First-principles data

With B2GP-PLYP-D3(BJ)//ωB97X-D3(BJ), we obtain for the gas-phase dissociative ionization e⁻ + Zr(CF3)(OMe)3 → Zr(CF3)(OMe)2⁺ (rearranged) + OCH3 + 2 e⁻ (remark: not checked against measurements) a thermochemical threshold E_th(0 K) of 10.05 eV.
Calculations on the gas-phase dissociative ionization e⁻ + TiCpH2 → TiH2⁺ (rearranged) + Cp + 2 e⁻ with PBE0-D3(BJ)//ωB97X-D3(BJ) (remark: not checked against measurements) yield a thermochemical threshold E_th(0 K) of 10.89 eV.
With B2GP-PLYP-D3(BJ)//ωB97X-D3(BJ), we obtain for the gas-phase DEA reaction MnI(CO) + e⁻ → Mn(CO) + I⁻ (remark: not checked against measurements; spin-contaminated; a ligand is only loosely held, with no true bond) a thermochemical threshold E_th(0 K) of -0.42 eV.
Calculations on the gas-phase ion-pair formation e⁻ + GaMe2(OPh) → GaMe2⁺ + OPh⁻ + e⁻ with r2SCAN-D4//ωB97X-D3(BJ) (remark: not checked against measurements) yield a thermochemical threshold E_th(0 K) of 7.15 eV.
Calculations on the gas-phase ion-pair formation e⁻ + Nb(NtBu)Br3 → NbBr3⁻ + NtBu⁺ (rearranged) + e⁻ with r2SCAN-D4//ωB97X-D3(BJ) (remark: not checked against measurements; the double hybrid and the other functionals disagree) yield a thermochemical threshold E_th(0 K) of 9.29 eV.
With r2SCAN-D4//ωB97X-D3(BJ), we obtain for the reaction CF2BrCF2Br(g) + e⁻ → CF2BrCF2⁺(g) + Br⁻(g) + e⁻ (parent molecule: 1,2-dibromotetrafluoroethane) (remark: not checked against measurements) a thermochemical threshold E_th(0 K) of 8.17 eV.
With B2GP-PLYP-D3(BJ)//ωB97X-D3(BJ), we obtain for the gas-phase electron-impact dissociative ionization e + Ir(SiH3)(CO) → Ir(CO)⁺ + SiH3 + 2e (remark: not checked against measurements; includes a large, rough spin-orbit shift) a thermochemical threshold E_th(0 K) of 11.78 eV.
With ωB97M-V//ωB97X-D3(BJ), we obtain for the gas-phase dissociative electron attachment e⁻ + SFBr → SF⁻ + Br (remark: not checked against measurements) a thermochemical threshold E_th(0 K) of 0.02 eV.
With B2GP-PLYP-D3(BJ)//ωB97X-D3(BJ), we obtain for the gas-phase ion-pair formation e⁻ + TiCl(OH) → TiCl⁺ + OH⁻ + e⁻ (remark: not checked against measurements) a thermochemical threshold E_th(0 K) of 10.57 eV.
Calculations on the gas-phase dissociative ionization e⁻ + Ni(CO)2(CNMe) → Ni(CO)(CNMe)⁺ + CO + 2 e⁻ (CNMe: methyl isocyanide) with B2GP-PLYP-D3(BJ)//ωB97X-D3(BJ) (remark: not checked against measurements; the double hybrid and the other functionals disagree) yield a thermochemical threshold E_th(0 K) of 9.57 eV.
With B2GP-PLYP-D3(BJ)//ωB97X-D3(BJ), we obtain for the gas-phase ion-pair formation e⁻ + GeH3Ph → GeH2Ph⁺ + H⁻ + e⁻ (remark: not checked against measurements) a thermochemical threshold E_th(0 K) of 9.64 eV.
Calculations on electron-impact cracking of SiClBr3 gas to SiBr3⁺ + Cl + 2e⁻ with PBE0-D3(BJ)//ωB97X-D3(BJ) (remark: not checked against measurements) yield a thermochemical threshold E_th(0 K) of 12.06 eV.
Calculations on the reaction HONO(g) + e⁻ → NO2⁺(g) + H⁻(g) + e⁻ (parent molecule: nitrous acid) with PBE0-D3(BJ)//ωB97X-D3(BJ) (remark: not checked against measurements) yield a thermochemical threshold E_th(0 K) of 12.14 eV.
Calculations on electron-impact ion-pair formation from gas-phase Ni(CO)2(OH2) producing Ni(CO)2⁻ and H2O⁺ with r2SCAN-D4//ωB97X-D3(BJ) (remark: not checked against measurements; the double hybrid and the other functionals disagree) yield a thermochemical threshold E_th(0 K) of 12.28 eV.
Calculations on the capture of a free electron by vapor-phase Se(SiH3)Cl with dissociation to SeCl⁻ + SiH3 with ωB97M-V//ωB97X-D3(BJ) (remark: not checked against measurements) yield a thermochemical threshold E_th(0 K) of 0.60 eV.
With B2GP-PLYP-D3(BJ)//ωB97X-D3(BJ), we obtain for the process Si(GeH3)Cl3(g) + e⁻ → Si(GeH3)Cl2(g) + Cl⁺(g) + 2e⁻ (remark: not checked against measurements) a thermochemical threshold E_th(0 K) of 17.42 eV.
With PBE0-D3(BJ)//ωB97X-D3(BJ), we obtain for the gas-phase dissociative electron attachment e⁻ + AlMe2(SH) → AlMe(SH)⁻ + CH3 (remark: not checked against measurements) a thermochemical threshold E_th(0 K) of 2.05 eV.
With PBE0-D3(BJ)//ωB97X-D3(BJ), we obtain for the gas-phase dissociative ionization e⁻ + PHF → PH + F⁺ + 2 e⁻ (remark: not checked against measurements) a thermochemical threshold E_th(0 K) of 22.04 eV.
Calculations on the capture of a free electron by vapor-phase TeH(SH) with dissociation to TeH⁻ + SH with CCSD(T)//ωB97X-D3(BJ) (remark: not checked against measurements) yield a thermochemical threshold E_th(0 K) of 0.07 eV.
Calculations on the gas-phase dissociative ionization e⁻ + GaCl2(Me-amd) → GaCl(Me-amd) + Cl⁺ + 2 e⁻ (Me-amd: N,N'-dimethylacetamidinato) with B2GP-PLYP-D3(BJ)//ωB97X-D3(BJ) (remark: not checked against measurements) yield a thermochemical threshold E_th(0 K) of 17.41 eV.
Calculations on the gas-phase dissociative ionization e⁻ + Mg(NH2)(NEtMe) → Mg(NEtMe)⁺ (rearranged) + NH2 + 2 e⁻ with PBE0-D3(BJ)//ωB97X-D3(BJ) (remark: not checked against measurements) yield a thermochemical threshold E_th(0 K) of 10.09 eV.
With ωB97M-V//ωB97X-D3(BJ), we obtain for the capture of a free electron by vapor-phase WCl5(C2H4) with dissociation to WCl5⁻ + C2H4 (remark: not checked against measurements; far from the other functionals) a thermochemical threshold E_th(0 K) of -3.24 eV.
With PBE0-D3(BJ)//ωB97X-D3(BJ), we obtain for the gas-phase ion-pair formation e⁻ + HfCl4(NMe3) → HfCl4⁻ + NMe3⁺ + e⁻ (remark: not checked against measurements) a thermochemical threshold E_th(0 K) of 7.46 eV.
With r2SCAN-D4//ωB97X-D3(BJ), we obtain for the capture of a free electron by vapor-phase GeF(NH2) with dissociation to GeF⁻ + NH2 (remark: not checked against measurements) a thermochemical threshold E_th(0 K) of 2.65 eV.